Calculated properties

Formula, Symmetry, Functional, Result
ZrLi2TeO6, R3, r2SCAN, wavenumber of the most intense infrared band 662 1/cm; intensity of the strongest infrared line 1912 km/mol; total infrared intensity 9852 km/mol; highest polar LO phonon frequency 831 1/cm
SnIn2SrO6, R-3, r2SCAN, square root of the c-axis mean-square displacement (MSD) of Sr at 298 K 0.074 Å; rms displacement of Sr perpendicular to c at 298 K 0.100 Å; square root of the c-axis mean-square displacement (MSD) of In at 298 K 0.086 Å; rms displacement of In perpendicular to c at 298 K 0.061 Å; square root of the c-axis mean-square displacement (MSD) of Sn at 298 K 0.082 Å; rms displacement of Sn perpendicular to c at 298 K 0.056 Å